DFT results

amorphous SiO$_2$ with 4.1 OH/nm², reaction [C5H9O2]* + MoCl5 → Cl* + [C5H9O2]MoCl4 at a full inhibitor layer of pivalic acid (bound by tBuCOOH + OH* → C5H9O2* + H2O; 2.8 per nm²), cell footprint 1.45 nm²
functional: HSE06-D3(BJ)//r2SCAN+rVV10
remark: not checked against measurements; an unconfirmed saddle; one patch of a glass that a learned potential made; the slab has a lower form
transition-state energy (relative to the separated reactants): 0.10 eV
activation barrier (from the adsorbed state): 1.07 eV